Simulation summary

a-Ge0.7Hf0.3O2/4H-SiC interface; r2SCAN with hybrid band edges (remark: a learned potential made the glass; this method failed a lab check: barrier for electrons); conduction band discontinuity (Ge0.7Hf0.3O2 relative to 4H-SiC): 0.497 eV
Pt(111) on Ta3N5(011) (pseudobrookite structure); r2SCAN+rVV10 with HSE06 band edges; Schottky barrier Φn: 0.62 eV
film of Pm-3m TmMg (110) on F-43m GaSb (110); r2SCAN+rVV10 with HSE06 band edges (remark: this method failed a lab check: a barrier's change between two metals on one substrate; 4f levels left out); Schottky barrier Φn: 0.37 eV; Schottky barrier Φp: 0.25 eV
CoAl (110)/baddeleyite-type ZrO2 (001); r2SCAN+rVV10 with HSE06 band edges; Schottky barrier Φn: 1.26 eV
Y substituting for Ni at the NiSi2(110)/Si(110) interface, 1.59×10¹⁴ cm⁻²; HSE (remark: another sort of site lies lower; a lone dopant may differ; an idealized interface; the same calculation in r2SCAN failed its lab check); n-type SBH: 0.23 eV; hole Schottky barrier height: 0.92 eV
Ni2Si in contact with InAlP2 (110); r2SCAN with HSE06 band edges (remark: this method failed a lab check: a barrier's change between two contacts on one III–V crystal; this method failed a lab check: a barrier's change between two nitrides or other such compounds on Si or Ge); Schottky barrier Φn: 1.08 eV; Schottky barrier Φp: 1.15 eV
CuZn in contact with 3C-SiC (110); r2SCAN with HSE06 band edges (remark: this method failed its lab check); Schottky barrier Φn: 0.79 eV; Schottky barrier Φp: 1.43 eV
VN in contact with ZnO (0001); r2SCAN with HSE06 band edges (remark: this method failed its lab check); Schottky barrier Φn: 0.29 eV; Schottky barrier Φp: 2.21 eV